Simulation summary

When an In atom (bonded to 6 O at 2.09 to 2.61 Å) in amorphous In-Zn oxide (In:Zn = 5:1) (defect-free, quenched sample 3) is calculated with r2SCAN with semicore states (remark: such values missed their lab check, which had only other elements; a learned potential made the glass), the indium-115 quadrupolar coupling C_Q is -261 MHz.
We ran r2SCAN meta-GGA on substitutional Mg on the Hf site paired with substitutional Ti on the Hf site in monoclinic hafnium oxide (N↑ − N↓ equivalent to 0 μB at q = -2 and 1 μB at q = -3) (remark: the pair isn't bound at some charges) and found that its configuration coordinate displacement ΔQ for the -2/-3 transition is 1.50 amu^½ Å and its maximum ionic displacement between the -2 and -3 charge states is 0.11 Å.
When substitutional Zr on the La site paired with a La vacancy in hexagonal lanthanum oxide (P-3m1) (lowest-energy configuration for each charge state) is calculated with HSE06 hybrid DFT (remark: the supercell may bias an open shell's anisotropy; not checked against measurements), the strain derivative of the defect formation energy, dE_f/dε, for biaxial tension in the (001) plane, q = -3, EF at the VBM is -148 meV/%, the lowest slope of formation energy vs. tensile strain among defect orientations, uniaxial stress along [100], charge -3, Fermi level at the valence band maximum is -43 meV/% and the max. dE_f/dε over orientations (uniaxial stress ∥ [100], tensile ε > 0, q = -3, EF = E_VBM) is -14 meV/%.
When an ordered monolayer of the carboxylic acid C11H5F17O2 (R-COOH → RCOO* + ½ H2, R = 1H,1H,2H,2H-perfluorodecyl) on bare Al(111) surface is calculated with optB88-vdW on rev-vdW-DF2 geometries (remark: not checked against measurements; a thicker slab binds a little more weakly; a small difference, which magnifies errors), the ΔE per added molecule (2.42 → 2.90 molecules/nm², ΔE < 0 favorable) is -3.9 eV and the ΔE per added molecule (2.90 → 3.63 molecules/nm², ΔE < 0 favorable) is -3.0 eV.
We ran PW6B95-D3(BJ)//ωB97X-D3(BJ) on the reaction of AlH(CH3)2 with HBr to form AlH(CH3)Br and CH4 in the gas phase (remark: the same calculation in ωB97M-V missed its lab check on activation energies) and found that its enthalpy of activation at 298 K (singlet pathway, from separated reactants) is -6.0 kJ mol⁻¹.
We ran HSE06 on r2SCAN+rVV10 geometries on an NbOI2-type monolayer of TaOBrI (Br above, I below) (relaxed from a polar start) (remark: not checked against measurements; it has no polar well) and found that its out-of-plane electrostatic potential difference Δφ, vacuum above minus below is -0.610 V.
When substitutional C on the O site paired with substitutional Ga on the Hf site in HZO (Pc) (polar orthorhombic phase, Hf and Zr in alternate (001) planes, charge 0, spin 1/2, on the O site with 2 Hf and 1 Zr at a mean 2.11 Å, about C1 symmetry, nucleus: O with 1 C at 1.44 Å, 1 Hf at 2.11 Å and 2 Zr at 2.24 to 2.83 Å, 1.44 Å from the atom with the most spin) is calculated with HSE06 hybrid DFT (remark: this charge is never the stable one), the integrated p spin density inside the atomic PAW sphere is 0.044 electrons.
When Me-amd elimination, SiCl3N(C(CH3)(NCH3))(CH3)* → Me-amd* + SiCl3*, on Ni/Si-terminated NiSi(010) (b < a < c axis convention) (Me-amd: N,N'-dimethylacetamidinate) is calculated with r2SCAN+rVV10//rev-vdW-DF2 (remark: the same calculation in rev-vdW-DF2 missed its lab check; the saddle is mainly another motion than the bond's breaking), the saddle-point energy with respect to the gaseous reactant is -0.78 eV.
We ran HSE06 hybrid DFT on H_i in a-In-Si-O (In:Si = 5:1) (N = 155 atoms, sample 5) (remark: a learned potential made the glass; the activation energy is too high, to judge by measurements on In-Ga-Zn oxides) and found that its long-range diffusion barrier relative to the most stable site, q = +1 is 1.24 eV.
Experimentally, CdS (P63mc) has a defect level below the conduction band of 0.03 eV (for Br, donor, on S site) and a defect level below the conduction band of 32.5 meV, or 0.0325 eV (for Br, donor, S site). We ran HSE06 + a hydrogenic model with r2SCAN's band mass on substitutional Br on the S site in wurtzite cadmium sulfide (remark: this method missed its lab check) and found that its ε(+/0) − Ev is 2.20 eV and its Ec − ε(+/0) is 0.03 eV.
We ran LAK on r2SCAN geometries on a Zn atom (with a share of the trapped electrons; neighbours O at 1.92, 2.02 and 2.05 Å; nearest metal In at 2.55 Å; 6.4 Å from the defect) at an O vacancy holding one H (charge -1; as H on metal; the missing O was bonded to 3 In and 1 Zn; nearest metals In at 2.0 Å, Zn at 2.4 Å, In at 2.4 Å, In at 2.5 Å and Zn at 2.9 Å) in amorphous multicomponent oxide with In, Ga and Zn cations in a mole ratio of 2:1:3 (remark: such values missed their lab check; a learned potential made the glass; metals trap two of the electrons, and in HSE06 such forms are almost never as stable as charge +1; includes a lasting rearrangement of the glass; the sign means little, as η is near 1) and found that its C_Q (e²qQ/h) of ⁶⁷Zn is -20.6 MHz and its η (EFG) is 0.98.
We ran r2SCAN-D4//ωB97X-D3(BJ) on the gas-phase dissociation Hf(NHtBu)(OMe)3 → Hf(NHtBu)(OMe)2 + OCH3 (remark: not checked against measurements) and found that its bond dissociation energy (BDE) at 0 K is 4.88 eV.
When an O atom (bonded to 3 Ga; 3.36 Å from the defect) at interstitial H (charge -1; as a hydroxyl; nearest metals Ga at 2.4 Å, Ga at 2.5 Å, In at 2.6 Å, Ga at 3.0 Å and Ga at 3.1 Å) in amorphous InGaO_x (In/Ga = 1/5) is calculated with r2SCAN meta-GGA (remark: not checked against measurements; a learned potential made the glass; metals trap two of the electrons, and in HSE06 such forms are almost never as stable as charge +1; without the cell's charged background, about 0.2 eV higher per unit of positive charge; with the core hole its sign may differ), the O 1s binding energy shift in the initial-state approximation, relative to the O mean in the pristine film is -0.14 eV and the ΔEB(O 1s, initial state) with respect to the same site in the defect-free cell is 0.05 eV.
We ran rev-vdW-DF2 on r2SCAN+rVV10 geometries on one N atom on free-standing graphene with a two-atom vacancy (at the landing position) (remark: bonds of the sheet break open; the spin state depends on the k-mesh) and found that its net spin magnetic moment μs is 0.00 μ_B.
When the reaction CH3CH* → CH2CH* + H* on Al/Ru-terminated RuAl(110) is calculated with r2SCAN+rVV10//rev-vdW-DF2 (remark: not checked against measurements; the slab's lower magnetic state isn't used), the reaction energy with each species adsorbed separately is -0.37 eV.
When substitutional Hf on the Si site paired with substitutional N on the O site in α-quartz silica (charge +1, spin 1, about C1 symmetry, nucleus: O with 1 Si at 1.61 Å and 1 Hf at 1.91 Å, 2.78 Å from the atom with the most spin) is calculated with DD-PBE0 on HSE06 geometries, the a_iso(¹⁷O) is -4.69 MHz, the ¹⁷O anisotropic hfi parameter (A∥ − a)/2 is -1.59 MHz, the nuclear quadrupole coupling constant of ¹⁷O is -2.73 MHz and the site spin magnetisation (Voronoi-cell integration) is 0.017 electrons.
When the product complex of the gas-phase abstraction TaH3Cp2 + Br → TaH2Cp2 + HBr (multiplicity: doublet) is calculated with ωB97X-D3(BJ), the length of the Ta–H bond that is cleaved in the reaction is 2.65 Å, the tantalum-hydrogen bond order from Mayer analysis for the bond that the reaction breaks is 0.10, the r_Br–H (bond formed during the reaction) is 1.49 Å and the Mayer bond order for the bromine–hydrogen bond established in the course of the reaction is 0.78.
We ran r2SCAN meta-GGA on an O atom (bonded to 1 In and 2 Ga; 2.84 Å from the defect) at interstitial H (charge -1; as H on metal; nearest metals In at 1.8 Å, In at 2.0 Å, In at 3.0 Å, In at 3.4 Å and Ga at 3.5 Å) in amorphous InGaO_x (In/Ga = 2/1) (remark: not checked against measurements; a learned potential made the glass; usually not the lowest form at this charge; includes a lasting rearrangement of the glass; without the cell's charged background, about 0.2 eV higher per unit of positive charge; with the core hole its sign may differ) and found that its O 1s binding energy shift in the initial-state approximation, relative to the O mean in the pristine film is -0.41 eV and its ΔEB(O 1s, initial state) with respect to the same site in the defect-free cell is -0.26 eV.
When an ordered monolayer of the carboxylic acid C7H5F9O2 (R-COOH → RCOO* + ½ H2, R = 1H,1H,2H,2H-perfluorohexyl) on bare Ag(111) surface (grafting density 3.47 molecules/nm², 1 per simulation cell) is calculated with rev-vdW-DF2 (remark: this kind of calculation missed its lab check), the ML thickness (top atom of uncoated substrate to top atom of film, leaving out H) is 9.8 Å.
We ran DD-PBE0 + transition-state theory with r2SCAN prefactors on the O2 interstitial in amorphous Ga-Zn oxide with a cation ratio of Ga:Zn = 1:2 (mean over sites beside voids) (remark: a learned potential made the glass; not checked against measurements; it may sooner change its charge at most sites; a lower hop is often missed; one hop doesn't show how mobile it is) and found that its log10(Γ/s⁻¹) for O2 site-to-site hopping via the lowest barrier, q = 0, T = 100 °C is -9.1, its log10(Γ/s⁻¹) for O2 site-to-site hopping via the lowest barrier, q = 0, T = 250 °C is -3.1 and its log10(Γ/s⁻¹) for O2 site-to-site hopping via the lowest barrier, q = 0, T = 400 °C is 0.2.
When substitutional As on the Bi site in alpha-bismuth selenide (at the chemical-potential limit giving the lowest formation energy, Δμ(As) = 0 eV, Δμ(Bi) = -0.75 eV (elemental references)) is calculated with r2SCAN+rVV10 with HSE06 band edges (remark: not checked against measurements), the E_f(q = +2, EF = E_VBM) is 0.80 eV, the E_f(q = 0, EF = E_VBM) is 0.16 eV and the energy of defect formation with the Fermi level at the gap centre is 0.16 eV.
When Hf(cyclo[C(CH2)CHCHCHCH])(MeCp) adsorbed on Hf/N-terminated HfN(100) is calculated with rev-vdW-DF2 (remark: an adsorbate's ring lies on the surface, and has nearly left its metal), the nearest surface N distance from adsorbate Hf is 2.12 Å, the nearest-neighbor distance from adsorbate Hf to surface Hf is 3.09 Å, the nearest surface Hf distance from adsorbate C is 2.50 Å, the r_max(Hf–C), adsorbate-internal bonds is 2.56 Å, the d(Hf–H) in the adsorbate is 2.27 Å and the longest carbon-carbon bond length in the adsorbate is 1.50 Å.
When an O atom (bonded to 2 In, 1 Ga and 1 Zn; 1.97 Å from the defect) at an O vacancy (charge +2; the missing O was bonded to 2 Ga and 1 Zn; nearest metals Zn at 2.0 Å, Ga at 2.4 Å, Ga at 3.0 Å, Zn at 3.5 Å and In at 3.6 Å) in amorphous In-Ga-Zn oxide (In:Ga:Zn = 1:4:1) is calculated with r2SCAN meta-GGA (remark: not checked against measurements; a learned potential made the glass; without the cell's charged background, about 0.2 eV higher per unit of positive charge; with the core hole its sign may differ), the O 1s binding energy shift in the initial-state approximation, relative to the O mean in the pristine film is 0.21 eV and the ΔEB(O 1s, initial state) with respect to the same site in the defect-free cell is 0.72 eV.
We ran RPBE//rev-vdW-DF2 on the reaction Ta((CH3)3CN)(N(CH3)2)3(NH2)* → Ta((CH3)3CN)(N(CH3)2)3* + NH2* on N-terminated ε-TaN(10-11) (remark: this method puts whole depositions too far uphill) and found that its reaction energy with each species adsorbed separately is -1.26 eV.
We ran HSE06 on r2SCAN geometries on an O atom (bonded to 2 In and 1 Ga; 3.54 Å from the defect) at interstitial H (charge +1; as a hydroxyl; nearest metals Ga at 2.3 Å, Ga at 2.7 Å, In at 2.7 Å, Ga at 2.8 Å and Ga at 2.9 Å) in amorphous InGaO_x (In/Ga = 1/2) (remark: such values missed their lab check; a learned potential made the glass; includes a lasting rearrangement of the glass) and found that its ¹⁷O quadrupolar coupling constant C_Q is 5.83 MHz.
When an O atom (bonded to C and Hf; O-C 1.42 Å, O-Hf 1.94 Å) of intact adsorbed Hf(OtBu)4 on Al2O3 (amorphous, 7.2 surface OH per nm²) (adsorbed at a surface density of 0.45 × 10¹⁴ per cm²) is calculated with r2SCAN ΔSCF on r2SCAN+rVV10 geometries (remark: its lab check passed, but had no case like this; one small patch, and a learned potential made the glass; the surface is metastable, as it has a lower form; partly dissociated, with a bond stretched by over 18%; a bond of the surface opens), the O 1s binding energy (referenced to the vacuum level of the adsorbate-free surface, calibrated to one measured line) is 535.98 eV, the XPS chemical shift of O 1s from the substrate component is -0.05 eV, the initial-state component of the O 1s binding energy shift with respect to the substrate line is 0.17 eV and the final-state relaxation term in BE(O 1s) − BE(substrate O 1s) is -0.22 eV.
We ran DLPNO-CCSD(T)/CBS//B3LYP-D4 plus ωB97M-V/SMD solvation on neutral hydrolysis in water of the Si–C linkage in SiF3–CH2F (cluster model of a low-k film as made or after plasma exposure) (model with 3 extra explicit waters, reacting associatively in pure water) (remark: this method missed its lab check) and found that its Gibbs free energy of association of the separated reactants into the reactant complex at 25 °C is 28.2 kJ mol⁻¹, its ΔG_TS1 referenced to the separate reactants (Si–O bond making and H transfer, T = 25 °C) is 40.0 kJ mol⁻¹, its ΔG of the adduct intermediate with respect to the separate reactants at 25 °C is 14.1 kJ mol⁻¹, its ΔG‡(TS2) with respect to the separated reactants for Si–C scission with H transfer at 25 °C is 145.4 kJ mol⁻¹ and its Gibbs energy ΔG of the post-reactive complex relative to the reactants at infinite separation (25 °C) is -96.5 kJ mol⁻¹.
We ran r2SCAN meta-GGA on La on Hf's site next to interstitial H in HfSiO4 (I41/amd) (charge 0, C1 symmetry, atom: the defect's H, with 1 O as neighbours) and found that its H...O separation to the closest acceptor toward which the O-H bond is directed is 1.87 Å, its R(O···O) to the nearest acceptor faced by the O–H group is 2.85 Å and its donor–hydrogen–acceptor angle for O–H and the nearest acceptor it faces (O) is 168 deg.
When Ca on Al's site next to Sc on Al's site in wurtzite AlN (P63mc) (charge 0, spin 1/2, about C1 symmetry, nucleus: Al with 4 N at 1.85 to 1.93 Å, 1.93 Å from the atom with the most spin) is calculated with DD-PBE0 on HSE06 geometries, the ²⁷Al quadrupolar coupling constant is 9.74 MHz and the site spin magnetisation (Voronoi-cell integration) is -0.001 electrons.
We ran r2SCAN+rVV10 on zinc blende ZnO with Na on 25% of the cation sites and Sc on 25% of the cation sites (stress-free, one quasi-random Zn24Na12Sc12O48 cell) (remark: not checked against measurements) and found that its unit-cell parameter a is 4.712 Å.
When Cl loss from SiHCl3* to give SiHCl2* and Cl* on the Si-terminated (10-12) facet of NbSi2 already carrying 16.3 F adatoms per nm² (1.53 nm² surface supercell) is calculated with rev-vdW-DF2 (remark: not checked against measurements; the surface itself rearranges; the layer rearranges into a higher form than its reference, and a lower one may exist; an adsorbed state may be short-lived; the layer has a lower arrangement that the search missed; may include a further rebuilding of the surface), the reaction energy with each species adsorbed separately is 1.56 eV.
We ran r2SCAN+rVV10//rev-vdW-DF2 on the reaction ScCp2* → Sc(cyclo[CCHCHCHCH])(Cp)* + H* on Sc/Si-terminated ScSi(010) (axes c < a < b) (remark: the same calculation in rev-vdW-DF2 missed its lab check) and found that its activation energy from the adsorbed reactant is 0.74 eV.